Crystal	Symmetry	Method	Result
TaCu5Au4	P4/mmm	r2SCAN meta-GGA	colour CIELAB (L*) 82; colour CIELAB (a*) -3; colour CIELAB (b*) 6; colour CIELAB (C*) 7
tetragonal PtLaSiN	P4/nmm	r2SCAN meta-GGA	bulk modulus 154 GPa
hexagonal PbLuH	P6̄m2	r2SCAN meta-GGA	electrons per atom (filled shells, Lu 5d) 2.2; band centre from the Fermi level (filled shells, Lu 5d) -3.26 eV; electrons per atom (filled shells, Lu 4f) 14; band centre from the Fermi level (filled shells, Lu 4f) -5.35 eV; electrons per atom (filled shells, Pb 6s) 1.5; band centre from the Fermi level (filled shells, Pb 6s) -8.77 eV
rhombohedral RhMg₁₆La₂	R3m	r2SCAN meta-GGA	electrons per atom (filled shells, La 5d) 2.9; band centre from the Fermi level (filled shells, La 5d) -1.26 eV; electrons per atom (filled shells, La 4f) 0.1; band centre from the Fermi level (filled shells, La 4f) -1.00 eV; electrons per atom (filled shells, Rh 4d) 8.8; band centre from the Fermi level (filled shells, Rh 4d) -1.79 eV
Pd5Sn2	Cccm	r2SCAN meta-GGA	mean Bader charge (Pd) -0.31 e; mean Bader charge (Sn) 0.78 e
tetragonal AlHfRh₂	P4/mmm	r2SCAN meta-GGA	plasma frequency 4.71 eV; rms Fermi velocity 5.70 ×10⁵ m/s; resistivity times mean free path 13.3 ×10⁻¹⁶ Ω m²; lowest plasma frequency 2.26 eV; highest plasma frequency 5.54 eV; resistivity times mean free path along best axis 9.57 ×10⁻¹⁶ Ω m²
BiCmO2Cl2	P4mm	r2SCAN meta-GGA	energy above hull 0.0 meV/atom; cohesive energy 4.73 eV/atom; density 8.41 g/cm³; net moment 0.00 μB per formula unit; formation energy with spin-orbit coupling -2.252 eV/atom
tetragonal SnIn₃Pt₄Ba₂	P4̄m2	r2SCAN meta-GGA	reflectance (450 nm) 42 %; reflectance (550 nm) 64 %; reflectance (633 nm) 65 %; reflectance (650 nm) 65 %